DFT-r2SCAN gives V_Al^0 (site 2 of 2) in Al2GaLuO6 [R3, rhombohedral] (40-atom host supercell) a M_tot per cell of 3 μ_B and a largest local magnetic moment (spin contribution) of 0.402 μ_B.

PW91 gives N_O (4-fold site) in tetragonal MoNiSr2O6 (N doping level: 8.33%) a M_tot per cell of 3 μ_B and a largest local magnetic moment (spin contribution) of 1.501 μ_B.

DFT-PBE predicts that Si_As (site 2 of 2) in ordered InAs0.75Sb0.25 [Amm2, orthorhombic] (Si doping level: 8.33%) (remark: doubtful) has a M_tot per cell of 0.006 μ_B and a largest local magnetic moment (spin contribution) of 0.000 μ_B.

DFT-PBE predicts that S_Br in ordered Cs0.25K0.75Br [Im-3m, cubic] (1/16 substitution) has a M_tot per cell of 1 μ_B and a largest local magnetic moment (spin contribution) of 0.431 μ_B.

rev-vdW-DF2 gives V_Pb^0 in CdPbBr4 [P2/m, monoclinic] (24-atom host supercell) (remark: doubtful: the moment doesn't fit the electron count, so bands are partly filled on this k-mesh) a M_tot per cell of 0.644 μ_B and a largest local magnetic moment (spin contribution) of 0.045 μ_B.

r²SCAN+D3(BJ) predicts that V_Mg^0 in inverse spinel Ga2MgO4 [Imma, orthorhombic] (28-atom host supercell) has a M_tot per cell of 2 μ_B and a largest local magnetic moment (spin contribution) of 0.350 μ_B.

RPBE gives P substituting for S (site 1 of 2) in Zn3S2Se [P21] (1 in 8) (remark: doubtful) a M_tot per cell of 0.285 μ_B and a largest local magnetic moment (spin contribution) of 0.058 μ_B.

AM05 predicts that N_O (next to 1 Ge and 2 Si) in ordered Ge0.5Si0.5O2 [Cmmm, orthorhombic] (12.5% N-doped, +2% (001) epitaxial strain ({001} in tetragonal indexing)) has a M_tot per cell of 0.992 μ_B and a largest local magnetic moment (spin contribution) of 0.800 μ_B.

AM05 predicts that Te_In^0 in chalcopyrite InAgTe2 (32-atom host supercell) (remark: doubtful) has a M_tot per cell of 0.170 μ_B and a largest local magnetic moment (spin contribution) of 0.064 μ_B.

DFT-PBEsol gives Mg substituting for Si (site 4 of 4) in GeSi4 [R-3m] (4.17% Mg) (remark: doubtful: the moment doesn't fit the electron count, so bands are partly filled on this k-mesh) a M_tot per cell of 0.744 μ_B and a largest local magnetic moment (spin contribution) of 0.047 μ_B.

DFT-PBEsol gives C_N (site 5 of 6) in Al5ScN6 [Cm, monoclinic] (1/18 substitution) a M_tot per cell of 0.999 μ_B and a largest local magnetic moment (spin contribution) of 0.254 μ_B.

DFT-PBE gives V_Li^0 in HgLi2I4 [P-42m, tetragonal] (28-atom host supercell) a M_tot per cell of 0.998 μ_B and a largest local magnetic moment (spin contribution) of 0.127 μ_B.

DFT-PBEsol predicts that N_O (site 3 of 5) in TiO2 [C2, monoclinic] (1/16 substitution) has a M_tot per cell of 1 μ_B and a largest local magnetic moment (spin contribution) of 0.559 μ_B.

vdW-DF-cx predicts that V_Zn^0 (site 2 of 2) in Zn3Cd2MgO6 [C222, orthorhombic] (24-atom host supercell) has a M_tot per cell of 2 μ_B and a largest local magnetic moment (spin contribution) of 0.349 μ_B.

DFT-PBEsol gives O_i^0 in NbTaO5 [Pmm2, orthorhombic] (28-atom host supercell) a M_tot per cell of 2 μ_B and a largest local magnetic moment (spin contribution) of 1.367 μ_B.

r²SCAN+rVV10 predicts that In substituting for Pb in ScPb2TaO6 [Amm2] (1 in 8) has a M_tot per cell of 1 μ_B and a largest local magnetic moment (spin contribution) of 0.156 μ_B.

r²SCAN+D3(BJ)-ATM gives a neutral Ge vacancy in α-quartz GeO2 [P3221] (27-atom cell) a M_tot per cell of 4 μ_B and a largest local magnetic moment (spin contribution) of 0.805 μ_B.

WC gives V_Al^0 (site 1 of 3) in ordered In0.5Al1.5O3 [R3, rhombohedral] (40-atom host supercell) a M_tot per cell of 3 μ_B and a largest local magnetic moment (spin contribution) of 0.374 μ_B.

DFT-r2SCAN gives Sn_Bi in β-Ti4Bi2O11 (1/4 substitution) a M_tot per cell of 1 μ_B and a largest local magnetic moment (spin contribution) of 0.120 μ_B.

DFT-PBE predicts that N substituting for O (site 1 of 2) in Mg2GeO4 [P-3m1] (1 in 16) has a M_tot per cell of 0.998 μ_B.

DFT (LDA) predicts that Na_Nb^0 in NbTaNa2O6 [R-3, rhombohedral] (40-atom host supercell) has a M_tot per cell of 4 μ_B and a largest local magnetic moment (spin contribution) of 0.400 μ_B.

DFT (LDA) predicts that V_Zn^0 in ordered Mg0.5Zn0.5O [P-4m2, tetragonal] (32-atom host supercell) has a M_tot per cell of 2 μ_B and a largest local magnetic moment (spin contribution) of 0.246 μ_B.

DFT-PBEsol gives a neutral F interstitial in MgMn4O6 [P-1] (33-atom cell) a M_tot per cell of 5 μ_B and a largest local magnetic moment (spin contribution) of 3.688 μ_B.

revPBE+D3 gives Ga_Sn in SnGe2O6 [C2/c, monoclinic] (1/4 substitution) a M_tot per cell of 1 μ_B and a largest local magnetic moment (spin contribution) of 0.243 μ_B.